Calculated properties

formula & space group & theory & result \\
\hline
IrNi2Sb6 & P-31m & DFT-r2SCAN & bulk elastic modulus 108 GPa \\
V2IrKO8 & C2/m & DFT-r2SCAN & magnetic moment at the Ir site 0.80 Bohr magnetons \\